r2SCAN gives wurtzite Al$_{0.67}$Sc$_{0.33}$N co-doped with Be on 8.33% of cation sites and O on 8.33% of anion sites (fully relaxed, single Al$_{28}$Sc$_{16}$Be$_{4}$N$_{44}$O$_{4}$ SQS, single domain) (remark: the same calculation in r2SCAN+rVV10 missed its lab check; functionals disagree widely) a film piezoelectric modulus d33,f under substrate clamping, along c of 12.17 pm/V.
one-shot HSE06 on r²SCAN+rVV10 orbitals and geometries gives a slab model of the tetragonal ZrO$_{2}$ (001) surface (P42/nmc, free-standing, 6 cation layers) (indices in the a, b, c = 3.6, 3.6, 5.2 Å setting, adsorbate-free) (remark: not checked against measurements; the k-mesh can miss a band edge) an ionisation potential averaged over the two faces of 8.37 eV, an average electron affinity (EA) of the top and bottom surfaces of 3.24 eV and a calculated bandgap energy (counting any surface states) of 5.13 eV.
ωB97M-V//r²SCAN+rVV10 predicts that the etch step (*Si)SiH(OH)2 + H2O(g) → *SiH + SiH(OH)3(g) (H2O breaking the last Si-Si back bond) on Si(111) capped by a monolayer of H, one on each topmost Si (periodic surface cell, 1.15 nm² in area) (remark: not checked against measurements) has an adsorption energy E$_{ads}$ prior to reaction, with negative values for exothermic adsorption of -0.39 eV, a ΔE$_{rxn}$ (separated reactants → separated products) of -0.93 eV, a reaction energy to the adsorbed products, referenced to the separated reactants, excluding desorption of -1.16 eV and a product desorption energy of 0.23 eV.
r2SCAN predicts that the As$_{Si}$–Hf$_{Si}$ complex in α-quartz silicon dioxide (P3$_{2}$21, #154) (charge +1, atom: Hf with 4 O at 1.90 to 1.99 Å, part of the defect) has a Hf Bader charge q (ground state) of 2.59 e.
B2GP-PLYP-D3(BJ)//ωB97X-D3(BJ) gives the gas-phase dissociative electron attachment e⁻ + AlMe2(iPr) → AlMe2 + iPr⁻ (remark: not checked against measurements) a thermochemical threshold at 0 K of 3.34 eV.
r²SCAN-D4/SMD//B3LYP-D4 predicts that the aqueous reaction CH3C(O)OOH + SiH2(OH)(SiH2OH) → CH3COOH + SiH2(OH)(OSiH2OH) (undissociated molecules at 1 mol/L in pure water, no explicit solvent) (remark: checked against only a few measurements) has a Gibbs free energy of reaction at 25 °C of -553.9 kJ/mol.
transition-state theory on PBEsol with r²SCAN+rVV10's prefactor gives a single Cu adatom on Cu(100) with Al in a quarter of its top layer (remark: not checked against measurements; the added element's arrangement is assumed) a hopping rate per path in the easiest direction at 25 °C of 330 s⁻¹, a hopping rate per path in the easiest direction at 100 °C of 35000 s⁻¹, a hopping rate per path in the easiest direction at 250 °C of 6.9e+06 s⁻¹ and a hopping rate per path in the easiest direction at 400 °C of 1.3e+08 s⁻¹.
r²SCAN+rVV10 predicts that α-Al$_{2}$O$_{3}$(0001) (initially bare) after replacement of 5.1 O/nm² with 2 Br per O (periodic surface cell, 1.37 nm² in area) (remark: a rebuilt layer, which a real surface needn't reach) has an average Bader charge before modification on lifted surface Al bonded to 3 added Br of 2.55 e, an average Bader charge after modification on lifted surface Al bonded to 3 added Br of 2.44 e, an avg. Al–O backbond length, pre-modification (only bonds left intact, raised surface Al with 3 added Br attached) of 1.687 angstrom and an average post-modification Al–O bond distance over the unbroken backbonds of lifted surface Al coordinated to 3 added Br of 1.758 angstrom.
RPBE on rescaled r²SCAN geometries gives cleavage through a sheet of Al on Ru sites in the (0001) plane of Ru (P63/mmc) (3.95 Al per nm² or 1 per 4 primitive cells of the plane, neutral cell, cut between atomic planes 2.13 Å apart) (remark: not checked against measurements; may be of another magnetic state) a change in rigid work of separation per Al atom relative to the pure crystal of -0.82 eV, a peak cohesive stress in unrelaxed cleavage, approximated by the stress at r2SCAN's peak-stress opening of 31.9 GPa and a relative change in peak traction compared with the pure crystal, estimated at the r2SCAN peak opening of -8.7 %.
PBE0-D3(BJ) predicts that the gas-phase reaction In(OH) → In + OH (remark: not checked against measurements; spin-orbit coupling is treated only roughly) has a reaction enthalpy for bond cleavage at 298 K of 379.3 kJ/mol and an entropy change of the reaction at 298 K and 1 bar of 102 J/(mol K).
r²SCAN+rVV10 gives Ti-doped t-Hf$_{0.5}$Zr$_{0.5}$O$_{2}$ (P42/nmc, 6.25% Ti on cation sites) (Hf$_{15}$Zr$_{15}$Ti$_{2}$O$_{64}$ SQS supercell, one configuration, matched to the polar phase's (111) plane at -3% biaxial strain, own lowest-energy orientation) (remark: the tetragonal cell is distorted, and is tetragonal only on average) a crystal volume per cation-sublattice site of 33.83 Å³ and a mean in-plane stress (tensile positive) of 0.5 GPa.
r²SCAN+rVV10 predicts that scandium-doped Hf$_{0.5}$Zr$_{0.5}$O$_{2}$, monoclinic P21/c polymorph, 6.25% cation-site substitution, 1.56% of O sites vacant as compensation (Hf$_{15}$Zr$_{15}$Sc$_{2}$O$_{63}$ SQS supercell, one configuration, matched to the polar phase's (111) plane at -1% biaxial strain, own lowest-energy orientation) (remark: not checked against measurements; the monoclinic phase is strongly distorted) has an ε$_{r}$^S (static, mean) of 22.6, an out-of-plane static dielectric constant at constant strain, long axis about 55° and twofold axis about 55° off the film normal, the normal lying in its acute angle of 21.8, a one third of the trace of the optical dielectric tensor of 4.69, a smallest principal component of the clamped static dielectric tensor of 16.3, a middle eigenvalue of the static dielectric tensor at fixed strain of 22.1 and a highest principal static relative permittivity at constant strain of 29.5.